[DD-PBE0 on HSE06 geometries] 4H-SiC (space group No. 186), Mo_Si defect, 4H polytype, charge 0, spin 1, on the quasi-cubic site of Si, about C3v symmetry, nucleus: C with 4 Si at 1.88 to 1.89 Å, 4.86 Å from the atom with the most spin, mean of 3 alike: carbon-13 contact hyperfine coupling = 1.54 MHz, dipolar ¹³C hyperfine coupling constant T (A∥ = a_iso + 2T) = 0.33 MHz, spin-up minus spin-down electron count in the atom's Voronoi cell = 0.004 electrons
[DD-PBE0 on HSE06 geometries] cubic diamond (C), V_C-Be_C associate, charge -2, spin 1, about C3v symmetry, nucleus: C with 3 C at 1.51 to 1.52 Å, with the most spin, mean of 3 alike: carbon-13 contact hyperfine coupling = 124 MHz, dipolar ¹³C hyperfine coupling constant T (A∥ = a_iso + 2T) = 25.5 MHz, spin-up minus spin-down electron count in the atom's Voronoi cell = 0.474 electrons